Simulation summary

According to B2GP-PLYP-D3(BJ)//ωB97X-D3(BJ), the gas-phase EI fragmentation pathway CFCl₂ + e⁻ → CFCl + Cl⁺ + 2e⁻ (remark: not checked against measurements) has a thermochemical threshold energy at 0 K of 15.44 eV.
At the r²SCAN-D4//ωB97X-D3(BJ) level, the reaction TeCl(NCO)(g) + e⁻ → Te(NCO)⁺(g) + Cl(g) + 2e⁻ (remark: not checked against measurements) shows a thermochemical threshold energy at 0 K of 11.19 eV.
According to B2GP-PLYP-D3(BJ)//ωB97X-D3(BJ), the gas-phase dipolar dissociation e⁻ + HfCl₂(NH₃) → HfCl₂⁻ + NH₃⁺ + e⁻ (remark: not checked against measurements) has a thermochemical threshold energy at 0 K of 9.53 eV.
According to B2GP-PLYP-D3(BJ)//ωB97X-D3(BJ), the gas-phase dissociative electron attachment e⁻ + SiH2I → SiH2⁻ + I (remark: not checked against measurements) has a thermochemical threshold energy at 0 K of 1.31 eV.